compound	case	functional	remark	Eth (thermochemical, 0 K) [eV]
gas-phase dissociative electron attachment e⁻ + IrMeF2 → IrF2 + CH3⁻	-	B2GP-PLYP-D3(BJ)//ωB97X-D3(BJ)	not checked against measurements	2.58
H⁻ + Mn(CO)5⁺ ion-pair channel of gas-phase MnH(CO)5 under electron impact	-	r²SCAN-D4//ωB97X-D3(BJ)	not checked against measurements	9.98
gas-phase dissociative ionization e⁻ + PhPO3H2 → C6H6O2P⁺ (SMILES O=[P](O)c1ccccc1) + OH + 2 e⁻	parent molecule: phenylphosphonic acid	ωB97M-V//ωB97X-D3(BJ)	not checked against measurements	11.92
gas-phase dissociative ionization e⁻ + MgH(tBu) → Mg(tBu)⁺ + H + 2 e⁻	-	ωB97M-V//ωB97X-D3(BJ)	not checked against measurements	9.11
HfCl3⁻ + I dissociation channel of electron attachment to an isolated HfCl3I molecule	-	r²SCAN-D4//ωB97X-D3(BJ)	not checked against measurements	2.60
gas-phase negative ion formation via e⁻ + CF2 → CF + F⁻	-	ωB97M-V//ωB97X-D3(BJ)	not checked against measurements	2.04
dissociative attachment (e + PbCl → Pb + Cl⁻, gas phase)	-	CCSD(T)//ωB97X-D3(BJ)	not checked against measurements; an atom's spin-orbit lowering may be too small	-0.30
H⁻ + Co(CO)4⁺ ion-pair channel of gas-phase CoH(CO)4 under electron impact	-	PBE0-D3(BJ)//ωB97X-D3(BJ)	not checked against measurements; the double hybrid and the other functionals disagree; a ground state's spin is unsure	9.27
electron-impact fragmentation of In(SiH3)3 gas into the positive ion In(SiH3)2⁺ and the negative ion SiH3⁻	-	CCSD(T)//ωB97X-D3(BJ)	not checked against measurements	7.25
the gas-phase dissociative ionization e⁻ + Hdmpd → CH3C(CH)CH3⁺ (rearranged) + CH3CCH2 + 2 e⁻	parent molecule: 2,4-dimethyl-1,3-pentadiene	PBE0-D3(BJ)//ωB97X-D3(BJ)	-	11.66
gas-phase dissociative ionization e⁻ + GaMe(nBu) → GaMe⁺ + nBu + 2 e⁻	-	CCSD(T)//ωB97X-D3(BJ)	not checked against measurements	9.12
e + GeH3(NH2) → H + GeH2(NH2)+ + 2e (dissociative ionization, gas phase)	-	PBE0-D3(BJ)//ωB97X-D3(BJ)	not checked against measurements	10.17